CsSrBrCl2 (P4/mbm) / r2SCAN+rVV10 / crystal density: 3.37 g/cm³ / cohesive energy per atom: 3.91 eV per atom